Computed values

[r2SCAN] hexagonal InTaS2 (P-6m2): density = 7.14 g/cc, decomposition energy ΔEd (compound minus competing phases) = -36 meV per atom, energy of cohesion = 5.07 eV per atom, electronic density of states at the Fermi level N(EF) = 0.34 per eV per atom
[r2SCAN] η-W3Fe3C: density = 13.92 g/cc, decomposition energy ΔEd (compound minus competing phases) = 91 meV per atom, energy of cohesion = 6.46 eV per atom, electronic density of states at the Fermi level N(EF) = 0.70 per eV per atom